Calculated properties

LAK on r2SCAN geometries run on InGaZnO₄ (amorphous, quench rate = 270 K/ps), O atom (bonded to 2 In, 1 Ga and 1 Zn at 1.85 to 2.57 Å), pristine structure from quench run 6 (remark: such values missed their lab check; a learned potential made the glass) finished: ¹⁷O quadrupolar coupling constant C_Q = 2.10 MHz
HSE06 on r2SCAN geometries run on amorphous oxide with a metal composition of In:Ga:Zn = 1:3:2, O atom (bonded to 3 Ga at 1.87 to 1.96 Å), pristine structure from quench run 7 (remark: such values missed their lab check; a learned potential made the glass) finished: ¹⁷O quadrupolar coupling constant C_Q = 4.93 MHz
r²SCAN run on amorphous oxide with a metal composition of In:Ga:Zn = 3:1:2, O atom (bonded to 2 In and 1 Zn at 1.95 to 2.06 Å), pristine structure from quench run 7 (remark: such values missed their lab check; a learned potential made the glass) finished: ¹⁷O quadrupolar coupling constant C_Q = 4.95 MHz, η (EFG) = 0.49
HSE06 on r2SCAN geometries run on amorphous In-Ga oxide (In:Ga = 3:1), O atom (bonded to 3 In at 2.04 to 2.12 Å), defect-free, quenched sample 3 (remark: such values missed their lab check; a learned potential made the glass) finished: ¹⁷O quadrupolar coupling constant C_Q = 4.50 MHz
r2SCAN with semicore states run on amorphous oxide with a metal composition of In:Ga:Zn = 1:2:1, O atom (bonded to 1 In and 2 Ga at 1.83 to 2.29 Å), pristine structure from quench run 3 (remark: such values missed their lab check; a learned potential made the glass) finished: ¹⁷O quadrupolar coupling constant C_Q = 5.05 MHz
LAK on r2SCAN geometries run on amorphous oxide with a metal composition of In:Ga:Zn = 2:1:2, O atom (bonded to 3 In; to 3 In and 1 Ga without the defect; 2.63 Å from the defect) at an O vacancy holding one H (charge -1; as H on metal; the missing O was bonded to 2 In and 2 Zn; nearest metals In at 2.2 Å, In at 2.2 Å, Zn at 2.5 Å, Zn at 2.9 Å and Zn at 3.0 Å) (remark: such values missed their lab check; a learned potential made the glass; it may ionize in a larger cell; metals trap two of the electrons, and in HSE06 such forms are almost never as stable as charge +1; includes a lasting rearrangement of the glass; the sign means little, as η is near 1) finished: ¹⁷O quadrupolar coupling constant C_Q = -2.94 MHz
LAK on r2SCAN geometries run on amorphous-phase In₂O₃, O atom (bonded to 3 In; 3.05 Å from the defect) at an O vacancy (charge +2; the missing O was bonded to 3 In; nearest metals In at 2.5 Å, In at 2.9 Å, In at 3.2 Å, In at 3.6 Å and In at 3.8 Å) (remark: such values missed their lab check; a learned potential made the glass; includes a lasting rearrangement of the glass) finished: ¹⁷O quadrupolar coupling constant C_Q = 3.35 MHz